First-principles data

Formula, Symmetry, System, Functional, Remark, Total magnetic moment per atom [μB/atom], expt.
MnV₂S₂Se₂, "C2/m, no. 12", moments aligned ↑↑↓, DFT (LDA), -, 0.07, -
Co₃Pt₂Pd₅, "P4/mmm, no. 123", -, DFT-PBEsol, -, 0.79, -
VPSe, Immm, +2.25% biaxial strain in the (001) plane, DFT-r2SCAN, -, 0.27, -
Na2MnSiSe4, P-4, -, PBEsol+U, -, 0.00, -
FeCo₂Pd, "P4/mmm, no. 123", -, WC, -, 1.60, -
GdPt₃Ge, "P4mm, no. 99", in the unit cell of ScPt₃Ge, DFT-HSE06, -, 1.44, -
GdY₃Cu₂O₈, "Amm2, no. 38", -1% strain applied along the [010] axis, DFT-r2SCAN, -, 0.50, -
CrWN₂, "R3m, no. 160", 120° spiral spin structure, DFT (LDA), -, 0.00, -
V₃WSi₂C₆, "P3m1, no. 156", "8% unlike-species pairs, P3m1 ordering", DFT-PBEsol, -, 0.00, -
La2Rh4NiAs3, P-4m2, -, DFT-r2SCAN, -, 0.08, -
TiVCr₂N₄, "Pmm2, no. 25", under an applied pressure of 4.5 GPa, DFT-HSE06, doubtful, 0.38, -
KU2Se6, Immm, -, DFT-PBEsol, "doubtful: the k-mesh, or the interpolation on it, may be too coarse", 0.39, -
CrRh2Te4, C2/m, -, PBEsol+SOC, -, 0.45, -
Sr2RuAlO6, Fm-3m, -, WC, not the ground state, 0.25, -
MgMnBr6, P312, -, AM05, -, 0.38, -
CrAu₂, "I4/mmm, no. 139", +1.2% strain applied along the [001] axis, DFT (LDA), -, 0.00, -
MnGe2, I4/mcm, -, DFT-PBEsol, -, 0.45, -
RbCuMnTe₂, "I-4m2, no. 119", -, mBJ, -, 1.00, -
wolframite-type manganese molybdate, -, in the unit cell of MgMoO₄, DFT-PBEsol, -, 0.83, -
Co, Fm-3m, -, DFT (LDA), -, 1.59, "saturation moment per atom = 1.7 μB (fcc, bulk phase value)"
TiVMo₂O₆, "R3, no. 146", "uniaxial ε_[0001] = +2%, ε_⊥ = 0", DFT-HSE06, doubtful, 0.10, -
Co3Si2, P4/mmm, -, DFT-r2SCAN, -, 0.65, -
W₂CrMn, "Fm-3m, no. 225", in the unit cell of Nb₂CrMn, DFT-PBEsol, -, 0.05, -
Cr₈Co, "I4/mmm, no. 139", -2.4% strain applied along the [100] axis, DFT-PBEsol, -, 0.25, -